Simulation summary

DFT-PBE predicts that the (001) surface of HfPtSi (Pnma) (11.3 Å film) has a specific surface energy of 2.3 J m⁻². vdW-DF gives the beta-silicon nitride (0001) surface (7.3 Å film) an E_vac − E_VBM of 5.8 eV. DFT (LDA) gives the (100) surface of MgZn2O3 (C2/m) (13.4 Å film) an E_vac − E_VBM of 4.9 eV. DFT-PBEsol predicts that the tetragonal silicon disulfide (1 1 0) surface (9.7 Å film) has a specific surface energy of 0.7 J m⁻². PBE+D3 gives the antifluorite potassium selenide (1 1 1) surface (Fm-3m) (17.2 Å film) an E_vac − E_VBM of 3.4 eV. rev-vdW-DF2 gives a 2D sheet of ScGe2SbS5 (P3m1) (2 layers) a cleaving energy of 0.4 J m⁻². DFT-PBEsol gives a (010) film of TaNb (about 14 Å thick ({110} on the underlying cubic axes), with Hf for the outermost Nb) a work function of 4.6 eV. DFT-r2SCAN predicts that a neutral Cd-on-Al antisite (Cd_{Al}) in ZnCdAl4O8 (F-43m) (28-atom cell) has a largest local spin magnetic moment μ_spin of 0.153 μ_B. DFT-PBEsol predicts that the (110) surface of rock-salt YSb (Fm-3m) (13.0 Å film) has a mean nearest-neighbour (NN) spacing of 3.015 Å, a film thickness (nucleus to nucleus) of 11.18 Å and a shortest nearest-neighbor distance of 2.937 Å. DFT-PBEsol gives the Si3Ge2Sn (11-20) surface (P3m1) (6.0 Å film, hydrogen-capped) a film thickness t between the outermost non-hydrogen atom centers of 4.251 Å and a shortest distance between non-H atoms of 2.356 Å. DFT (LDA) predicts that the (100) surface of TiNiSi2 (Pmn21) (7.6 Å film) has an electronic DOS in a window of about ±0.2 eV centered on the Fermi energy of 0.455 states/eV per atom. WC gives a neutral vacancy on the Ge sublattice (V_{Ge}) in a sheet of GST124 (GeSb2Te4) (28-atom cell) a calculated widest DOS gap near the Fermi level E_F of 0.234 eV and a calculated gap between the highest occupied and lowest unoccupied levels of 0.000 eV.